Calculations on the reaction O-H* + Hf(NMe2)4 → O-Hf(NMe2)3* + HNMe2 (Hf(NMe2)4 = tetrakis(dimethylamido)hafnium) at a full inhibitor layer of (3-aminopropyl)triethoxysilane (bound by APTES + H* → SiC7H18NO2* + C2H6O; 1.7 per nm²) on amorphous HfO2 surface with an OH density of 6.7 nm⁻² (A = 1.19 nm², P = 10 Pa) with transition-state theory on ωB97M-V//r2SCAN+rVV10 (remark: not checked against measurements; from a constrained structure, not a true saddle; one patch of a glass that a learned potential made; the true top may be higher; with estimated vibrations) yield a log10 of the rate constant of the reaction from the adsorbed state in s⁻¹ (250 °C) of -4.2.